DFT results

| crystal | case | theory | remark | result |
|---|---|---|---|---|
| a-InGaZnO$_4$ (cooling rate 270 K/ps) | Ga atom (neighbours O at 1.85, 1.86, 1.86 and 1.93 Å; nearest metal In at 3.05 Å; 2.41 Å from the defect) at an O vacancy (charge +2; the missing O was bonded to 1 In and 2 Ga; nearest metals Ga at 2.1 Å, In at 2.2 Å, Ga at 2.4 Å, Zn at 3.0 Å and Ga at 3.0 Å) | r2SCAN ΔSCF | not checked against measurements; a learned potential made the glass; includes a lasting rearrangement of the glass; without the cell's charged background, about 0.2 eV higher per unit of positive charge | XPS chemical shift ΔE$_b$ of the Ga 2p level relative to its mean in the defect-free film 0.49 eV |
| amorphous InGaZn$_4$O$_7$ with an amorphous HfO$_2$ overlayer | Ga atom (bonded to 5 O at 1.84 to 2.26 Å; 1.8 Å into the amorphous InGaZn4O7 from the interface) in a stack | HSE06 ΔSCF | atoms' shifts narrowly missed their lab check; one small model of the interface | gallium 2p binding energy minus its average over the interior of the amorphous InGaZn$_4$O$_7$ layer -0.46 eV |
| amorphous indium gallium zinc oxide with an atomic ratio of In:Ga:Zn = 1:3:6 | Ga atom (with a share of the trapped electrons; neighbours O at 1.89, 1.95 and 2.02 Å; nearest metal Zn at 2.52 Å; 1.55 Å from the defect) at an O vacancy (charge 0; the missing O was bonded to 1 Ga and 3 Zn; nearest metals Zn at 1.5 Å, Ga at 1.5 Å, Zn at 2.0 Å, Zn at 2.3 Å and Zn at 3.4 Å) | r2SCAN ΔSCF | not checked against measurements; a learned potential made the glass | XPS chemical shift ΔE$_b$ of the Ga 2p level relative to its mean in the defect-free film -0.19 eV |
| beta-gallium oxide | V$_{Ga}$–H$_{i}$ center, charge -2, on the Ga site with 4 O at 1.84 to 1.87 Å, the Ga site with 4 O at 1.84 to 1.87 Å and the Ga site with 4 O at 1.84 to 1.87 Å, atom: Ga with 6 O at 1.94 to 2.02 Å, part of the defect | HSE06 ΔSCF on r2SCAN geometries | such values missed their lab check, which had only other elements | Ga 2p core-level binding energy shift relative to the average over Ga sites in the perfect crystal -0.75 eV |
| SiO$_2$ on polar GaN surfaces | Ga atom (bonded to 4 N at 1.95 Å; 5.9 Å into the GaN from the interface at the Ga face (0001) of GaN) in a stack | r2SCAN ΔSCF on HSE06 geometries | atoms' shifts narrowly missed their lab check; one small model of the interface | Ga 2p XPS peak shift toward higher binding energy from the average position inside the GaN 0.00 eV |
| gallium nitride (GaN) | P$_{N}$–N$_{i}$ center, charge -1, atom: Ga with 3 N at 1.93 to 1.96 Å and 1 P at 2.14 Å, 2.1 Å from the defect | HSE06 ΔSCF on r2SCAN geometries | such values missed their lab check, which had only other elements | ΔE$_B$(Ga 2p) relative to the perfect crystal -0.76 eV |
| amorphous indium gallium zinc oxide with an atomic ratio of In:Ga:Zn = 1:2:1 | Ga atom (neighbours O at 1.85, 1.86, 1.88 and 2.28 Å; H at 1.66 Å; nearest metal Ga at 2.87 Å; 1.66 Å from the defect) at an O vacancy holding two H (charge 0; as two H on metals; the missing O was bonded to 1 In, 2 Ga and 1 Zn; nearest metals Zn at 1.9 Å, Ga at 2.0 Å, In at 2.2 Å, Ga at 3.0 Å and Ga at 3.2 Å) | LAK ΔSCF on r2SCAN geometries | not checked against measurements; a learned potential made the glass; includes a lasting rearrangement of the glass | XPS chemical shift ΔE$_b$ of the Ga 2p level relative to its mean in the defect-free film -0.21 eV |
| amorphous indium gallium zinc oxide with an atomic ratio of In:Ga:Zn = 1:3:2 | Ga atom (with a share of the trapped electrons; neighbours O at 1.90, 1.92 and 1.93 Å; nearest metal Ga at 2.57 Å; 1.55 Å from the defect) at an O vacancy (charge 0; the missing O was bonded to 2 Ga and 1 Zn; nearest metals Ga at 1.5 Å, Ga at 1.8 Å, Zn at 2.7 Å, Ga at 3.4 Å and Zn at 3.5 Å) | r2SCAN ΔSCF | not checked against measurements; a learned potential made the glass | XPS chemical shift ΔE$_b$ of the Ga 2p level relative to its mean in the defect-free film -0.27 eV |
| amorphous In-Ga-Zn oxide (In:Ga:Zn = 10:1:1) | Ga atom (with a share of the trapped electrons; neighbours O at 1.84, 1.88 and 1.91 Å; nearest metal In at 2.86 Å; 1.61 Å from the defect) at an O vacancy holding one H (charge -1; as H on metal; the missing O was bonded to 3 In; nearest metals Ga at 1.6 Å, In at 2.1 Å, In at 2.1 Å, In at 2.2 Å and In at 3.9 Å) | HSE06 ΔSCF on r2SCAN geometries | not checked against measurements; a learned potential made the glass; it may ionize in a larger cell; metals trap two of the electrons, and in HSE06 such forms are almost never as stable as charge +1; without the cell's charged background, about 0.2 eV higher per unit of positive charge | XPS chemical shift ΔE$_b$ of the Ga 2p level relative to its mean in the defect-free film -0.39 eV |
| amorphous In-Ga oxide (In:Ga = 3:1) | Ga atom (neighbours O at 1.84, 1.95, 1.96 and 1.98 Å; H at 1.76 Å; nearest metal In at 2.95 Å; 1.76 Å from the defect) at an O vacancy holding one H (charge +1; as H on metal; the missing O was bonded to 1 In and 2 Ga; nearest metals Ga at 2.1 Å, In at 2.3 Å, Ga at 2.7 Å, Ga at 3.3 Å and In at 3.5 Å) | LAK ΔSCF on r2SCAN geometries | not checked against measurements; a learned potential made the glass; without the cell's charged background, about 0.2 eV higher per unit of positive charge | XPS chemical shift ΔE$_b$ of the Ga 2p level relative to its mean in the defect-free film 0.26 eV |
| HfO$_2$ on (0001)-oriented GaN | Ga atom (bonded to 1 H at 1.56 Å and 3 N at 1.97 to 1.99 Å; 0.8 Å into the GaN from the interface at the Ga face (0001) of GaN) in a stack | HSE06 ΔSCF | atoms' shifts narrowly missed their lab check; one small model of the interface | Ga 2p XPS peak shift toward higher binding energy from the average position inside the GaN -0.21 eV |
| amorphous InGaZnO$_4$ with an amorphous SiO$_2$ overlayer | Ga atom (bonded to 4 O at 1.81 to 1.88 Å; 0.7 Å into the amorphous InGaZnO4 from the interface) in a stack | PBEsol ΔSCF on HSE06 geometries | atoms' shifts narrowly missed their lab check; one small model of the interface | gallium 2p binding energy minus its average over the interior of the amorphous InGaZnO$_4$ layer 0.89 eV; Ga 2p binding energy shift without final-state screening, measured from the average line inside the amorphous InGaZnO$_4$ 0.65 eV; electronic relaxation contribution to the Ga 2p BE shift from the average over interior gallium atoms of the amorphous InGaZnO$_4$ 0.24 eV |
| SiO$_2$ (amorphous) on Ga$_2$O$_3$(001) (β phase) | Ga atom (bonded to 6 O at 1.89 to 2.12 Å; 1.9 Å into the β-Ga2O3 from the interface) in a stack | HSE06 ΔSCF | atoms' shifts narrowly missed their lab check; one small model of the interface | Ga 2p photoemission peak shift on the binding-energy scale, measured from the mean position inside the β-Ga$_2$O$_3$ 0.39 eV |
| amorphous gallium-zinc oxide (5:1 Ga:Zn) | Ga atom (with a share of the trapped electrons; neighbours O at 1.88, 1.92 and 1.94 Å; nearest metal Ga at 2.41 Å; 3.23 Å from the defect) at interstitial H (charge -1; as a hydroxyl; nearest metals Ga at 2.3 Å, Ga at 2.4 Å, Ga at 2.4 Å, Ga at 2.9 Å and Ga at 3.0 Å) | r2SCAN ΔSCF | not checked against measurements; a learned potential made the glass; metals trap two of the electrons, and in HSE06 such forms are almost never as stable as charge +1; without the cell's charged background, about 0.2 eV higher per unit of positive charge | XPS chemical shift ΔE$_b$ of the Ga 2p level relative to its mean in the defect-free film -0.59 eV |
| amorphous indium gallium zinc oxide with an atomic ratio of In:Ga:Zn = 2:2:1 | Ga atom (neighbours O at 1.85, 1.88, 1.91 and 2.01 Å; H at 1.63 Å; nearest metal In at 2.98 Å; 1.63 Å from the defect) at interstitial H (charge -1; as H on metal; nearest metals Ga at 1.6 Å, In at 1.9 Å, Ga at 2.7 Å, Zn at 3.1 Å and Ga at 3.2 Å) | HSE06 ΔSCF on r2SCAN geometries | not checked against measurements; a learned potential made the glass; usually not the lowest form at this charge; without the cell's charged background, about 0.2 eV higher per unit of positive charge | XPS chemical shift ΔE$_b$ of the Ga 2p level relative to its mean in the defect-free film -0.46 eV |
| amorphous indium gallium zinc oxide with an atomic ratio of In:Ga:Zn = 2:1:1 | metal atom (of those within 4 Å) whose 1s level changes most at interstitial H (charge +1) | LAK ΔSCF on r2SCAN geometries | not checked against measurements; a learned potential made the glass; without the cell's charged background, about 0.2 eV higher per unit of positive charge | mean Ga 2p core-level binding-energy shift over 4 Ga sites (relative to the Ga mean in the defect-free film) 0.28 eV; lowest Ga 2p binding energy shift among 4 Ga sites with respect to the Ga average in the defect-free film 0.11 eV; maximum ΔE$_B$(Ga 2p) over 4 Ga-occupied sites, referenced to the mean for Ga in the defect-free film 0.50 eV |
| amorphous In-Ga-Zn oxide (In:Ga:Zn = 2:3:1) | metal atom (of those within 4 Å) whose 1s level changes most at interstitial H (charge +1) | HSE06 ΔSCF on r2SCAN geometries | not checked against measurements; a learned potential made the glass; without the cell's charged background, about 0.2 eV higher per unit of positive charge | mean Ga 2p core-level binding-energy shift over 5 Ga sites (relative to the Ga mean in the defect-free film) 0.32 eV; lowest Ga 2p binding energy shift among 5 Ga sites with respect to the Ga average in the defect-free film -0.08 eV; maximum ΔE$_B$(Ga 2p) over 5 Ga-occupied sites, referenced to the mean for Ga in the defect-free film 0.55 eV |
| amorphous indium gallium zinc oxide with an atomic ratio of In:Ga:Zn = 4:2:3 | Ga atom (neighbours O at 1.82, 1.89, 1.94 and 2.19 Å; H at 1.68 Å; nearest metal Zn at 3.03 Å; 1.68 Å from the defect) at an O vacancy holding one H (charge -1; as H on metal; the missing O was bonded to 2 In and 1 Ga; nearest metals Ga at 1.7 Å, In at 2.1 Å, Zn at 2.7 Å, In at 3.4 Å and Zn at 3.5 Å) | LAK ΔSCF on r2SCAN geometries | not checked against measurements; a learned potential made the glass; it may ionize in a larger cell; metals trap two of the electrons, and in HSE06 such forms are almost never as stable as charge +1; includes a lasting rearrangement of the glass; without the cell's charged background, about 0.2 eV higher per unit of positive charge | XPS chemical shift ΔE$_b$ of the Ga 2p level relative to its mean in the defect-free film 0.10 eV |
| amorphous indium-gallium oxide (1:1 In:Ga) | Ga atom (neighbours O at 1.80, 1.86 and 1.89 Å; H at 1.62 Å; nearest metal Ga at 2.83 Å; 1.62 Å from the defect) at an O vacancy holding one H (charge -1; as H on metal; the missing O was bonded to 1 In and 2 Ga; nearest metals Ga at 1.9 Å, Ga at 2.0 Å, In at 2.2 Å, In at 3.1 Å and Ga at 3.2 Å) | r2SCAN ΔSCF | not checked against measurements; a learned potential made the glass; it may ionize in a larger cell; metals trap two of the electrons, and in HSE06 such forms are almost never as stable as charge +1; without the cell's charged background, about 0.2 eV higher per unit of positive charge | XPS chemical shift ΔE$_b$ of the Ga 2p level relative to its mean in the defect-free film -0.10 eV |
| amorphous indium gallium zinc oxide with an atomic ratio of In:Ga:Zn = 3:1:1 | Ga atom (with a share of the trapped electrons; neighbours O at 1.92, 1.93 and 1.99 Å; nearest metal In at 2.96 Å; 1.58 Å from the defect) at an O vacancy (charge 0; the missing O was bonded to 2 In and 1 Ga; nearest metals Ga at 1.6 Å, In at 1.9 Å, In at 2.6 Å, In at 3.5 Å and In at 3.7 Å) | HSE06 ΔSCF on r2SCAN geometries | not checked against measurements; a learned potential made the glass; it may ionize in a larger cell | XPS chemical shift ΔE$_b$ of the Ga 2p level relative to its mean in the defect-free film -0.47 eV |
| amorphous indium gallium zinc oxide with an atomic ratio of In:Ga:Zn = 1:1:4 | Ga atom (neighbours O at 1.86, 1.86 and 1.87 Å; H at 1.53 Å; nearest metal Zn at 2.88 Å; 1.53 Å from the defect) at interstitial H (charge -1; as H on metal; nearest metals Ga at 1.5 Å, Ga at 2.3 Å, Zn at 2.5 Å, Zn at 3.0 Å and Ga at 3.1 Å) | LAK ΔSCF on r2SCAN geometries | not checked against measurements; a learned potential made the glass; usually not the lowest form at this charge; without the cell's charged background, about 0.2 eV higher per unit of positive charge | XPS chemical shift ΔE$_b$ of the Ga 2p level relative to its mean in the defect-free film -0.36 eV |
| amorphous gallium-zinc oxide (1:5 Ga:Zn) | Ga atom (neighbours O at 1.83, 1.86, 1.86 and 1.89 Å; nearest metal Zn at 2.83 Å), quenched sample no. 2, free of defects | r2SCAN ΔSCF | not checked against measurements; a learned potential made the glass | XPS chemical shift ΔE$_b$ of the Ga 2p level relative to its mean in the defect-free film 0.08 eV |
| amorphous indium gallium zinc oxide with an atomic ratio of In:Ga:Zn = 2:1:2 | Ga atom (neighbours O at 1.88, 1.88 and 1.90 Å; H at 1.57 Å; nearest metal In at 2.98 Å; 1.57 Å from the defect) at an O vacancy holding one H (charge +1; as H on metal; the missing O was bonded to 3 In and 1 Ga; nearest metals Ga at 1.8 Å, In at 2.4 Å, In at 2.5 Å, In at 2.5 Å and Ga at 3.6 Å) | LAK ΔSCF on r2SCAN geometries | not checked against measurements; a learned potential made the glass; without the cell's charged background, about 0.2 eV higher per unit of positive charge | XPS chemical shift ΔE$_b$ of the Ga 2p level relative to its mean in the defect-free film 0.36 eV |
| amorphous gallium-zinc oxide (2:1 Ga:Zn) | Ga atom (with a share of the trapped electrons; neighbours O at 1.89, 1.95, 2.00 and 2.02 Å; nearest metal Ga at 2.57 Å; 1.74 Å from the defect) at an O vacancy (charge 0; the missing O was bonded to 3 Ga; nearest metals Ga at 1.6 Å, Ga at 1.7 Å, Ga at 2.4 Å, Ga at 2.8 Å and Zn at 3.1 Å) | HSE06 ΔSCF on r2SCAN geometries | not checked against measurements; a learned potential made the glass; includes a lasting rearrangement of the glass | XPS chemical shift ΔE$_b$ of the Ga 2p level relative to its mean in the defect-free film -1.25 eV |